First-principles data

[r2SCAN+rVV10] ordered Mg0.5Zn0.5O(100) surface in P4/nmm, #129, 7.5 Å thick film: CBM depth below vacuum = 3.57 eV
[PBEsol] ordered Sb2Se1.5Te1.5, neutral Te vacancy (site 1 of 3) in a sheet, 20-atom simulation cell (remark: doubtful): CBM depth below vacuum = 4.52 eV
[PBEsol] Bi2Sr2O2Se3(010) surface in C2/m, #12, 8.1 Å thick film: CBM depth below vacuum = 3.04 eV
[HSE06] Cs2BeO2 in C2/m, (010) surface, 11.7 Å film: CBM depth below vacuum = 0.83 eV
[r2SCAN] LaYO3 in R-3, (0001) surface, 10.2 Å film: CBM depth below vacuum = 0.56 eV
[r2SCAN+D3(BJ)-ATM] Be3N2(10-10) surface in P6_3/mmc, #194, 9.8 Å thick film: CBM depth below vacuum = 1.89 eV
[OFR2] Ca2BN2F in Pnma, (001) surface, 14.9 Å film: CBM depth below vacuum = 1.93 eV
[HISS+SOC] MoBaO4(001) surface in P2_1/m, #11, 14.9 Å thick film: CBM depth below vacuum = 0.93 eV
[r2SCAN+D3(BJ)-ATM] Cd3MgS2Se2(11-20) surface in R3m, #160, 6.3 Å thick film: CBM depth below vacuum = 3.76 eV
[HSE06+D3(BJ)] Sn2CaS5 in Pmmn, #59, nanosheet, 1 layer thick: CBM depth below vacuum = 4.57 eV
[r2SCAN+rVV10] Sn3Se3S in P2_1/m, #11, nanosheet, 1 layer thick: CBM depth below vacuum = 4.61 eV
[r2SCAN+rVV10] MnCrY2O6(010) surface in P2_1/c, #14, 11.3 Å thick film (remark: not the ground state): CBM depth below vacuum = 3.93 eV
[r2SCAN] Al2CaTe4, (100) thin film, around 12 Å in thickness, indices relative to the ordered structure's axes, outermost Te exchanged for Se: CBM depth below vacuum = 3.66 eV
[mBEEF] KCrS2 in P-3m1, (11-20) surface, 7.2 Å film: CBM depth below vacuum = 3.15 eV
[r2SCAN] PbPo(001) surface in Fm-3m, #225, 16.4 Å thick film: CBM depth below vacuum = 3.92 eV
[HISS] InTaO4 in Cmmm, (100) surface, 10.1 Å film: CBM depth below vacuum = 6.03 eV
[HISS] TiCaF6(001) surface in Fm-3m, #225, 16.5 Å thick film: CBM depth below vacuum = 3.99 eV
[LDA] Al2Ga2NP3(010) surface in Cm, #8, 3.7 Å thick film: CBM depth below vacuum = 3.74 eV
[HSE06] In8Te3Se3S2, nanosheet (remark: doubtful): CBM depth below vacuum = 4.07 eV
[WC] HfTlSe2Cl(100) surface in P2_1/m, #11, 8.2 Å thick film: CBM depth below vacuum = 3.94 eV
[N12-SX] IrPTe(001) surface in P2_1/c, #14, 12.1 Å thick film: CBM depth below vacuum = 4.28 eV
[HSE06] ordered AlP0.5As0.5(100) surface in Pca2_1, #29, 6.8 Å thick film: CBM depth below vacuum = 3.74 eV
[HISS] SnCa2Te3(010) surface in Immm, #71, 9.5 Å thick film: CBM depth below vacuum = 3.18 eV
[HISS] Pb3S2Te(010) surface in C2/c, #15, 19.5 Å thick film: CBM depth below vacuum = 4.16 eV
[sX-LDA] ordered LiTe0.5S1.5(001) surface in P2_1/c, #14, 3.8 Å thick film: CBM depth below vacuum = 4.02 eV
[PBEsol] vacancy-ordered double perovskite Cs2TeBr6(111) surface, 12.6 Å thick film: CBM depth below vacuum = 3.90 eV
[PBEsol] In2Zn2O5(11-20) surface in R3m, #160, 6.9 Å thick film: CBM depth below vacuum = 4.90 eV
[PBEsol] wolframite-type MoMgO4(110) surface, 10.9 Å thick film: CBM depth below vacuum = 4.65 eV
[EV93] ZnSrO2(11-20) surface in R-3m, #166, 3.8 Å thick film: CBM depth below vacuum = 2.04 eV
[r2SCAN] Th2N2Se(11-20) surface in P-3m1, #164, 4.0 Å thick film: CBM depth below vacuum = 2.38 eV
[HSE06] NaGeP(11-20) surface in P6_3mc, #186, 10.9 Å thick film: CBM depth below vacuum = 2.98 eV
[HSE06] AgSbS2(100) surface in P4mm, #99, 5.5 Å thick film: CBM depth below vacuum = 3.94 eV